{"compound": "α-Ti", "space_group": "P63/mmc", "system": "-1% uniaxial strain along [11-20]", "method": "GGA-PBEsol", "remark": "without LO-TO splitting", "maximum zone-center phonon frequency (no LO-TO splitting) [cm-1]": 190}
{"compound": "V2WRu", "space_group": "No. 225", "system": "at 3 GPa", "method": "r²SCAN", "remark": "without LO-TO splitting", "maximum zone-center phonon frequency (no LO-TO splitting) [cm-1]": 278}